Task: estimate the PBE0-D3(BJ)//ωB97X-D3(BJ) result for gaseous ReCl2 (name: rhenium dichloride) (remark: not checked against measurements).
Answer: VIE 9.37 eV, adiabatic ionisation potential (AIP) 8.82 eV, EA_v 2.04 eV, adiabatic electron affinity E_ea 2.05 eV and VDE of the anion 2.09 eV

Task: estimate the ωB97M-V//ωB97X-D3(BJ) result for gaseous Ta(SH) (name: (sulfanyl)tantalum) (remark: not checked against measurements; a ground state's spin is unsure).
Answer: VIE 7.28 eV, adiabatic ionisation potential (AIP) 7.26 eV, EA_v 0.85 eV and adiabatic electron affinity E_ea 0.95 eV

Q: What does CCSD(T)//ωB97X-D3(BJ) give for gaseous TaF3(NH2) (name: amidotrifluorotantalum) (remark: not checked against measurements)?
A: The VIE is 7.87 eV, the adiabatic ionisation potential (AIP) is 6.78 eV, the EA_v is 0.47 eV, the adiabatic electron affinity E_ea is 1.61 eV and the VDE of the anion is 1.93 eV.

Q: What does CCSD(T)//ωB97X-D3(BJ) give for gaseous SnH3(OMe) (name: trihydrido(methoxo)tin) (remark: not checked against measurements)?
A: The VIE is 9.96 eV and the adiabatic ionisation potential (AIP) is 9.33 eV.